DFT results

| formula | space group | case | method | remark | result |
|---|---|---|---|---|---|
| MgNbFe2 | Fm-3m | - | MN15-L | - | net magnetic moment μ 1.20 Bohr magnetons per atom |
| Zn2PbCs2S4 | C2/m, No. 12 | (001)-plane biaxial strain: +1.6% | DFT (PBEsol) | - | hole eff. mass (directional harmonic avg.) 1.161 mₑ; median of the energy distribution of optical transitions 4.989 eV; ΔE vs. the undeformed cell 2.477 meV atom⁻¹; mean biaxial stress (tension positive) 0.987 GPa |
| MoW3O12 | I4mm, No. 107 | - | HSE06 hybrid DFT | - | computed bandgap 1.47 eV |
| GaB3N2P2 | - | 2D slab, uniaxial strain ε_yy = -2%, y in-plane and ⊥ shortest lattice vector | GW (G0W0 from r²SCAN) | doubtful: the cell may not be fully relaxed | computed minimum direct band gap 3.814 eV |